- Cs2TcCl2F4 in C2/m: r2SCAN+rVV10 electron density of states mass 32 m_e, effective density of conduction states at 300 K 4.6e+21 per cm³, distance to the next conduction band of its spin 0.00 eV, hole density of states mass 28 m_e, effective density of valence states at 300 K 3.7e+21 per cm³, distance to the next valence band of its spin 0.13 eV
- Ni2MnTe3 in C2/m, monoclinic: r²SCAN sizes of spin moments (with spin-orbit coupling, Ni) 0.46 μB, sizes of spin moments (with spin-orbit coupling, Mn) 3.91 μB, net spin moment (with spin-orbit coupling) 2.57 μB per formula unit
- LiHg2Br5 in P1, triclinic: HSE calculated least direct gap 3.10 eV, calculated band gap with spin-orbit coupling 2.99 eV, calculated least direct gap with spin-orbit coupling 3.01 eV
- Ce2AgBr8 in C2/m: r2SCAN+rVV10 site moments (Ag) -0.18 μB, site moments (Ce) 0.81 μB